{"formula": "ordered Ga0.2Al0.8P", "sg": "I-4m2, no. 119", "case": "+0.5% (001) biaxial strain", "xc": "GGA-PBE", "lowest optical phonon frequency at Γ (imaginary shown as negative) [1/cm]": 89.85, "mean clamped-ion dielectric constant": 8.627, "direction-averaged n(0)": 2.937}
{"formula": "NbTaAg2O6", "sg": "P4/mmm, no. 123", "case": "constrained to the K2TaNbO6 lattice", "xc": "GGA-PBE", "lowest optical phonon frequency at Γ (imaginary shown as negative) [1/cm]": -205.5}
{"formula": "Pt3CoGeSi3", "sg": "Pm, no. 6", "xc": "GGA-PBE", "lowest optical phonon frequency at Γ (imaginary shown as negative) [1/cm]": 55.54}
{"formula": "cubic titanium disulfide", "sg": "Fd-3m, no. 227", "case": "at p = 4 GPa", "xc": "GFN1-xTB (tight binding)", "lowest optical phonon frequency at Γ (imaginary shown as negative) [1/cm]": 57.45}
{"formula": "SnZnTi2", "sg": "Pmmm, no. 47", "case": "at p = 6 GPa", "xc": "PET-OMat-S (machine-learned potential)", "lowest optical phonon frequency at Γ (imaginary shown as negative) [1/cm]": 116.3}
{"formula": "PbCsClI2", "sg": "Pmmm, no. 47", "xc": "PET-OMAD-S (machine-learned potential)", "lowest optical phonon frequency at Γ (imaginary shown as negative) [1/cm]": -39.75}
{"formula": "WMoAl10", "sg": "P312", "xc": "PET-OMAD-S (machine-learned potential)", "lowest optical phonon frequency at Γ (imaginary shown as negative) [1/cm]": 127.1}
{"formula": "V2ZrCo2", "sg": "I4/mmm, no. 139", "xc": "GGA-PBEsol", "lowest optical phonon frequency at Γ (imaginary shown as negative) [1/cm]": 130.2}
{"formula": "anatase-type zirconium dioxide", "xc": "RPBE", "lowest optical phonon frequency at Γ (imaginary shown as negative) [1/cm]": 130.9, "mean clamped-ion dielectric constant": 4.419, "direction-averaged n(0)": 2.102, "birefringence (ne − no)": -0.048, "experiment": "ZrO2 (phase not stated): electronic permittivity = 4.8 (refractive index squared), refractive index = 2.13, size of the birefringence = 0.07"}
{"formula": "AgInSn", "sg": "Cm", "xc": "PET-OMat-S (machine-learned potential)", "lowest optical phonon frequency at Γ (imaginary shown as negative) [1/cm]": 34.27}
{"formula": "rock-salt titanium nitride", "sg": "Fm-3m, no. 225", "case": "under uniaxial strain of +0.75% in the [110] direction", "xc": "GGA-PBEsol", "lowest optical phonon frequency at Γ (imaginary shown as negative) [1/cm]": 525.3}
{"formula": "Co2Hf", "sg": "Fd-3m, no. 227", "case": "at p = 3 GPa", "xc": "DFT-LDA", "lowest optical phonon frequency at Γ (imaginary shown as negative) [1/cm]": 106.2}
{"formula": "Zn3SnO4", "sg": "C2/m, no. 12", "xc": "SevenNet-l3i5 (machine-learned potential)", "lowest optical phonon frequency at Γ (imaginary shown as negative) [1/cm]": -88.78}
{"formula": "ScPbPBr2", "sg": "P-6m2", "case": "at 3 GPa", "xc": "DFT-LDA", "lowest optical phonon frequency at Γ (imaginary shown as negative) [1/cm]": -153.5}
{"formula": "CdZn3Te4", "sg": "P3m1", "case": "-2.4% biaxial strain in the (0001) plane", "xc": "GGA-PBEsol", "lowest optical phonon frequency at Γ (imaginary shown as negative) [1/cm]": 27.16}
{"formula": "Cd2SbCl", "sg": "R3m", "xc": "PBE+D3(BJ)", "lowest optical phonon frequency at Γ (imaginary shown as negative) [1/cm]": 19.79}